Computed values

Q: What does DFT (r2SCAN) give for Co2NiPt2CuAl6 (#25) (remark: doubtful: it includes the strain energy of another functional's geometry)?
A: The formation energy per atom is -0.67 eV/atom.

Q: What does DFT (PBEsol) give for CrNbTe4 (#65)?
A: The cell volume per atom is 26.7 A^3/atom.